DFT results

When the (101) surface of barium indium oxide Ba3In2O6 [I4/mmm] (4.1 Å film) is calculated with PBEsol, the ionisation energy is 4.5 eV.
When an As-on-S substitution in corderoite (Hg3S2Cl2) [I2_13] (1 in 8) is calculated with PBE, the energy of substitution is 1.2 eV.
When K2ClBr [P4/mmm] is calculated with HSE06@PBE, the calculated band gap is 5.8 eV.
When the (110) surface of chalcopyrite CuInS2 [I-42d] (3.9 Å film) is calculated with PBE, the electron affinity (EA) is 4.1 eV. As measured, CuInS2 (chalcopyrite, I-42d) has an electron affinity of 4.04 eV.
We ran PBEsol on the (11-20) surface of KLiNb2Se4 [P-3m1] (3.5 Å film) and found that its surface energy γ is 0.9 J m⁻².
When Cl substituting for S in Ni3Tl2S2 [R-3m] (12.5% Cl) is calculated with PBEsol, the lattice parameter a is 5.435 Å, the unit cell dimension c is 13.72 Å, the average of the 3 shortest interatomic distances from the doping site is 2.223 Å and the change in average atomic volume is 0.723 %.
We ran PBEsol on the (10-10) surface of ZnTe [P63mc] (5.0 Å film) and found that its ionisation energy is 4.2 eV. Experiment gives ZnTe (F-43m) an ionisation energy of 5.79 eV.
When a neutral vacancy on the Rb sublattice in rubidium hydride RbH [I4/mmm] (under -2% of biaxial strain in the (001) plane, 32-atom cell) is calculated with PBEsol (remark: doubtful), the total spin magnetic moment of the cell is 0.925 μ_B.